Computed values

r2SCAN gives an H atom (neighbours Ga at 1.55 Å (which has 3 O); nearest O at 2.79 and 2.84 Å) at an O vacancy holding one H (charge -1; as H on metal; the missing O was bonded to 1 In, 1 Ga and 2 Zn; nearest metals Ga at 1.9 Å, Zn at 2.4 Å, Zn at 2.5 Å, In at 2.9 Å and Ga at 3.4 Å) in a-InGaZnO4 (cooling rate 270 K/ps) (remark: such values missed their lab check, which had only other elements; a learned potential made the glass; it may ionize in a larger cell; metals trap two of the electrons, and in HSE06 such forms are almost never as stable as charge +1) a C_Q (e²qQ/h) of ²H of 0.079 MHz and an electric field gradient asymmetry parameter of 0.01.

LAK on r²SCAN geometries predicts that an H atom (neighbours Zn at 1.61 Å (which has 3 O), Zn at 2.01 Å (4 O); nearest O at 2.33 and 2.59 Å) at interstitial H (charge -1; as H on metal; nearest metals Zn at 1.6 Å, Zn at 2.0 Å, Ga at 2.5 Å, In at 3.2 Å and In at 3.2 Å) in amorphous In-Ga-Zn-O (In:Ga:Zn = 4:2:3) (remark: such values missed their lab check, which had only other elements; a learned potential made the glass; usually not the lowest form at this charge) has a C_Q (e²qQ/h) of ²H of 0.051 MHz and an electric field gradient asymmetry parameter of 0.25.

r2SCAN predicts that an H atom (of a hydroxyl; nearest O at 0.973 and 2.82 Å; its O has Zn at 1.94 Å (which has 4 O), Zn at 2.07 Å (4 O), In at 2.38 Å (6 O)) at interstitial H (charge -1; as a hydroxyl; nearest metals In at 2.4 Å, Zn at 2.5 Å, Zn at 2.6 Å, Zn at 2.8 Å and Zn at 2.9 Å) in amorphous oxide of In and Zn in the atomic ratio 1:3 (remark: such values missed their lab check, which had only other elements; a learned potential made the glass; it may ionize in a larger cell; metals trap two of the electrons, and in HSE06 such forms are almost never as stable as charge +1; includes a lasting rearrangement of the glass) has a C_Q (e²qQ/h) of ²H of 0.274 MHz and an electric field gradient asymmetry parameter of 0.03.

HSE06 on r²SCAN geometries gives an H atom (of a hydroxyl; nearest O at 0.980 and 2.00 Å; its O has In at 2.11 Å (which has 5 O), In at 2.25 Å (6 O)) at interstitial H (charge -1; as a hydroxyl; nearest metals In at 2.5 Å, Zn at 2.7 Å, In at 2.8 Å, In at 2.8 Å and In at 3.1 Å) in amorphous In-Ga-Zn-O (In:Ga:Zn = 2:1:3) (remark: such values missed their lab check, which had only other elements; a learned potential made the glass; it may ionize in a larger cell; metals trap two of the electrons, and in HSE06 such forms are almost never as stable as charge +1; includes a lasting rearrangement of the glass) a C_Q (e²qQ/h) of ²H of 0.256 MHz and an electric field gradient asymmetry parameter of 0.02.

HSE06 on r²SCAN geometries predicts that an H atom (neighbours In at 1.82 Å (which has 5 O), In at 2.06 Å (5 O); nearest O at 2.54 and 2.63 Å) at interstitial H (charge -1; as H on metal; nearest metals In at 1.8 Å, In at 2.1 Å, Ga at 3.3 Å, Zn at 3.4 Å and In at 3.6 Å) in amorphous In-Ga-Zn-O (In:Ga:Zn = 2:2:1) (remark: such values missed their lab check, which had only other elements; a learned potential made the glass; usually not the lowest form at this charge) has a C_Q (e²qQ/h) of ²H of 0.049 MHz and an electric field gradient asymmetry parameter of 0.49.

r2SCAN predicts that an H atom (of a hydroxyl; nearest O at 0.967 and 2.44 Å; its O has Zn at 2.01 Å (which has 4 O), In at 2.22 Å (6 O), In at 2.37 Å (7 O)) at interstitial H (charge +1; as a hydroxyl; nearest metals Zn at 2.3 Å, In at 2.6 Å, In at 2.7 Å, In at 2.9 Å and In at 2.9 Å) in amorphous In-Ga-Zn oxide (In:Ga:Zn = 2:1:1) (remark: such values missed their lab check, which had only other elements; a learned potential made the glass) has a C_Q (e²qQ/h) of ²H of 0.299 MHz and an electric field gradient asymmetry parameter of 0.03.

r2SCAN predicts that an H atom (neighbours Ga at 1.67 Å (which has 3 O), Zn at 1.71 Å (3 O); nearest O at 2.75 and 2.78 Å) at an O vacancy holding one H (charge -1; as H on metal; the missing O was bonded to 1 Ga and 2 Zn; nearest metals Ga at 1.8 Å, Zn at 2.0 Å, Zn at 2.6 Å, Zn at 3.2 Å and Zn at 3.7 Å) in amorphous In-Ga-Zn-O (In:Ga:Zn = 1:1:2) (remark: such values missed their lab check, which had only other elements; a learned potential made the glass; it may ionize in a larger cell; metals trap two of the electrons, and in HSE06 such forms are almost never as stable as charge +1; includes a lasting rearrangement of the glass) has a C_Q (e²qQ/h) of ²H of 0.075 MHz and an electric field gradient asymmetry parameter of 0.26.

HSE06 on r²SCAN geometries predicts that an H atom (of a hydroxyl; nearest O at 0.980 and 2.02 Å; its O has In at 2.22 Å (which has 4 O), In at 2.28 Å (5 O), In at 2.47 Å (6 O)) at an O vacancy holding two H (charge +2; as one H on metal and a hydroxyl; the missing O was bonded to 4 In; nearest metals In at 2.0 Å, In at 2.1 Å, In at 2.7 Å, In at 2.8 Å and In at 3.8 Å) in In2O3 (amorphous) (remark: such values missed their lab check, which had only other elements; a learned potential made the glass) has a C_Q (e²qQ/h) of ²H of 0.259 MHz and an electric field gradient asymmetry parameter of 0.06.

LAK on r²SCAN geometries predicts that an H atom (neighbours In at 1.91 Å (which has 5 O), In at 2.16 Å (4 O); nearest O at 2.82 and 2.97 Å) at an O vacancy holding one H (charge +1; as H on metal; the missing O was bonded to 3 In; nearest metals In at 2.1 Å, In at 2.3 Å, In at 2.5 Å, In at 3.1 Å and In at 3.2 Å) in amorphous In-Zn oxide (In:Zn = 5:1) (remark: such values missed their lab check, which had only other elements; a learned potential made the glass) has a C_Q (e²qQ/h) of ²H of 0.050 MHz and an electric field gradient asymmetry parameter of 0.14.

HSE06 on r²SCAN geometries gives an H atom (neighbours Ga at 1.62 Å (which has 4 O), In at 2.17 Å (5 O); nearest O at 2.40 and 2.44 Å) at an O vacancy holding two H (charge 0; as two H on metals; the missing O was bonded to 3 In and 1 Ga; nearest metals In at 2.2 Å, In at 2.2 Å, In at 2.2 Å, Ga at 2.3 Å and In at 3.1 Å) in amorphous In-Ga-Zn-O (In:Ga:Zn = 4:1:1) (remark: such values missed their lab check, which had only other elements; a learned potential made the glass) a C_Q (e²qQ/h) of ²H of 0.079 MHz and an electric field gradient asymmetry parameter of 0.03.

LAK on r²SCAN geometries predicts that an H atom (of a hydroxyl; nearest O at 1.005 and 1.50 Å; its O has Zn at 2.14 Å (which has 4 O), In at 2.16 Å (6 O), In at 2.22 Å (6 O)) at interstitial H (charge -1; as a hydroxyl; nearest metals Zn at 2.5 Å, Ga at 2.5 Å, Zn at 2.5 Å, In at 2.6 Å and In at 2.8 Å) in amorphous In-Ga-Zn oxide (In:Ga:Zn = 3:1:1) (remark: such values missed their lab check, which had only other elements; a learned potential made the glass; it may ionize in a larger cell; metals trap two of the electrons, and in HSE06 such forms are almost never as stable as charge +1; includes a lasting rearrangement of the glass) has a C_Q (e²qQ/h) of ²H of 0.173 MHz and an electric field gradient asymmetry parameter of 0.06.

HSE06 on r²SCAN geometries gives an H atom (of a hydroxyl; nearest O at 0.971 and 2.39 Å; its O has Zn at 2.06 Å (which has 5 O), In at 2.12 Å (6 O)) at interstitial H (charge -1; as a hydroxyl; nearest metals In at 2.4 Å, Zn at 2.5 Å, In at 2.6 Å, Zn at 2.6 Å and Ga at 3.5 Å) in amorphous In-Ga-Zn oxide (In:Ga:Zn = 1:1:4) (remark: such values missed their lab check, which had only other elements; a learned potential made the glass; it may ionize in a larger cell; metals trap two of the electrons, and in HSE06 such forms are almost never as stable as charge +1) a C_Q (e²qQ/h) of ²H of 0.284 MHz and an electric field gradient asymmetry parameter of 0.03.